Computed values

At the r²SCAN+rVV10//rev-vdW-DF2 level, the reaction Mo(C6H6)(CO)3(g) + 3/2 H2O2(g) → Mo(s) + C6H6(g) + 3 CO2(g) + 3/2 H2(g) (remark: this method missed its lab check, putting depositions too far uphill) shows an electronic reaction energy of -5.22 eV, a reaction free energy with each gas at 1 bar (200 °C) of -7.13 eV, a reaction free energy with each gas at 1 bar (300 °C) of -7.47 eV and a reaction free energy with each gas at 1 bar (400 °C) of -7.81 eV.
According to RPBE//rev-vdW-DF2, the reaction Ni(iPr-dad)2(g) + 1/2 Si2H6(g) → NiSi(s) + 10/3 CH3CHCH2(g) + 2 CH3CN(g) + 2 HCN(g) + 7/2 H2(g) (iPr-dad: 1,4-diisopropyl-1,4-diazabutadiene) (remark: this method missed its lab check, putting depositions too far uphill) has an electronic reaction energy of 3.01 eV, a reaction free energy with each gas at 1 bar (200 °C) of -5.19 eV, a reaction free energy with each gas at 1 bar (300 °C) of -6.68 eV and a reaction free energy with each gas at 1 bar (400 °C) of -8.16 eV.
At the RPBE//rev-vdW-DF2 level, the reaction RhH(PF3)4(g) → Rh(s) + 4 PF3(g) + 1/2 H2(g) (remark: this method missed its lab check, putting depositions too far uphill) shows an electronic reaction energy of 1.55 eV, a reaction free energy with each gas at 1 bar (200 °C) of -1.27 eV, a reaction free energy with each gas at 1 bar (300 °C) of -1.80 eV and a reaction free energy with each gas at 1 bar (400 °C) of -2.32 eV.
At the optB88-vdW//rev-vdW-DF2 level, the reaction MoO2Cl2(g) + 5 SiH2I2(g) → MoSi2(s) + SiCl2(g) + 2 SiO(g) + 5 H2(g) + 5 I2(g) (remark: this method missed its lab check, putting depositions too far uphill) shows an electronic reaction energy of 8.28 eV, a reaction free energy with each gas at 1 bar (200 °C) of 4.14 eV, a reaction free energy with each gas at 1 bar (300 °C) of 3.35 eV and a reaction free energy with each gas at 1 bar (400 °C) of 2.56 eV.
According to optB88-vdW//rev-vdW-DF2, the reaction IrH(PF3)4(g) + 1/2 N2H4(g) → Ir(s) + 4 PF3(g) + NH3(g) (remark: this method missed its lab check, putting depositions too far uphill) has an electronic reaction energy of 1.04 eV, a reaction free energy with each gas at 1 bar (200 °C) of -1.83 eV, a reaction free energy with each gas at 1 bar (300 °C) of -2.38 eV and a reaction free energy with each gas at 1 bar (400 °C) of -2.92 eV.
At the rev-vdW-DF2 level, the reaction 3 Al3Ti(s) + AlH3(N(CH3)3)(g) → AlN(s) + 3 TiC(s) + 9 Al(s) + 6 H2(g) (remark: this method missed its lab check, putting depositions too far uphill) shows an electronic reaction energy of -2.67 eV, a reaction free energy with each gas at 1 bar (200 °C) of -6.53 eV, a reaction free energy with each gas at 1 bar (300 °C) of -7.11 eV and a reaction free energy with each gas at 1 bar (400 °C) of -7.70 eV.
At the optB88-vdW//rev-vdW-DF2 level, the reaction 19 Mo(s) + MoH2Cp2(g) → 10 Mo2C(s) + 6 H2(g) (remark: this method missed its lab check, putting depositions too far uphill) shows an electronic reaction energy of -6.64 eV, a reaction free energy with each gas at 1 bar (200 °C) of -10.70 eV, a reaction free energy with each gas at 1 bar (300 °C) of -11.27 eV and a reaction free energy with each gas at 1 bar (400 °C) of -11.86 eV.
At the RPBE//rev-vdW-DF2 level, the reaction Ru(EtCp)2(g) → Ru(s) + 19/2 C(s) + 9/2 CH4(g) (remark: this method missed its lab check, putting depositions too far uphill) shows an electronic reaction energy of -3.83 eV, a reaction free energy with each gas at 1 bar (200 °C) of -6.12 eV, a reaction free energy with each gas at 1 bar (300 °C) of -6.54 eV and a reaction free energy with each gas at 1 bar (400 °C) of -6.95 eV.